DFT results

When Mg(EtCp)2 adsorbed on α-cristobalite SiO2(101) with 4.9 single silanols per nm² (0.61 intact molecules per nm²) is calculated with r2SCAN+rVV10 (remark: this method missed its lab check), the adsorption energy (negative if bound) is -0.93 eV. When the initial uptake of tris(dimethylamino)silane after the inhibitor (dimethylamino)trimethylsilane (100 Pa; a layer with a one-molecule gap in each cell wherever it stays) on clean Ru(0001) compared with amorphous SiO₂ with an OH density of 4.1 nm⁻² (precursor partial pressure 10 Pa) is calculated with transition-state theory on optB88-vdW//r2SCAN+rVV10 (no better than guessing on published processes) (remark: r2SCAN+rVV10 missed its lab check on sticking probabilities; first steps on ideal surfaces, not a film's selectivity; one patch of a glass that a learned potential made; the slab has a lower form; this approach missed its lab check on selectivity; uptake on Ru(0001) may be too high; uptake on SiO2 is rough), the log10 of the uptake rate on Ru(0001) over that on SiO2 (150 °C) is 7.9 and the log10 of the uptake rate on Ru(0001) over that on SiO2 (250 °C) is 7.8. When N₂ adsorbed on the Ru (101̄5) facet is calculated with rev-vdW-DF2, the zero-point energy change on adsorption is 0.04 eV, the net Bader charge on the adsorbate is -1.07 e, the work function change on adsorption (one adsorbate per 1.35 nm²) is 0.06 eV and the highest harmonic wavenumber of the adsorbate is 995 cm-1. When the dissociative attachment of a free electron to SiFI₃ (gas phase, products SiI₃⁻ and F) is calculated with PBE0-D3(BJ)//ωB97X-D3(BJ) (remark: not checked against measurements), the thermochemical threshold energy at 0 K is 2.75 eV. We ran RPBE on rescaled PBEsol geometries on the step along [01-1] (that of faces tilted towards (111)) on the (211) surface of Mo in Im-3m (unreconstructed, one layer high) (remark: the same calculation in r2SCAN+rVV10 missed its lab check; not converged with the slab's thickness or the k-mesh; depends on the convention for the terraces' area, here their perpendicular projection; not resolved from 1) and found that its ratio of step energies (this one's per length to that of the step along [-111]) is 1.04. When the reaction H* + H* → H2(g) (recombinative desorption) at neighbouring atoms of two dimers in one row (Ge-H and Ge-H) on otherwise clean Ge(001)-2×1 in which one Sn atom replaces the first atom's dimer partner (2.56 nm² surface cell) is calculated with r2SCAN+rVV10 (remark: not checked against measurements), the reaction energy (to the separated products) is 1.06 eV, the reaction energy (to the adsorbed products, before desorption) is 0.99 eV and the desorption energy of the gaseous product is 0.07 eV. When Te:Hf₀.₅Zr₀.₅O₂ in the non-polar Pbcn phase, 12.5% Te on cation sites (fully relaxed Hf₁₄Zr₁₄Te₄O₆₄ supercell, one special quasi-random structure) is calculated with r2SCAN+rVV10, the mean Bader charge of Te is 2.49 e, the mean Bader charge of Hf is 2.73 e, the mean Bader charge of Zr is 2.69 e and the mean Bader charge of O is -1.34 e. When CaGe in Cmcm, orthorhombic (unit cell chosen so that c < a < b) is calculated with r2SCAN + Boltzmann transport with electron-phonon scattering (remark: this method missed its lab check on Hall coefficients for a constant mean free path; so anisotropic that a polycrystal's value can lie far from the mean; the functionals disagree on the Hall coefficient's sign), the ordinary weak-field Hall coefficient at 295 K (negative if electron-like) (field along a) is -8.65 ×10⁻¹⁰ m³/C, the ordinary weak-field Hall coefficient at 295 K (negative if electron-like) (field along b) is 11.6 ×10⁻¹⁰ m³/C, the ordinary weak-field Hall coefficient at 295 K (negative if electron-like) (field along c) is 1.26 ×10⁻¹⁰ m³/C, the ordinary weak-field Hall coefficient at 295 K (negative if electron-like) (averaged over directions) is 1.41 ×10⁻¹⁰ m³/C and the phonon-limited Hall mobility at 295 K (from the means over directions) is 4.0 cm²/(V s).